First-principles data

| Compound | Space group | Theory | Volume [A^3/atom] |
|---|---|---|---|
| AgKSe$_4$Tb$_2$ | Cmcm, no. 63 | r2SCAN+rVV10 | 26.4 |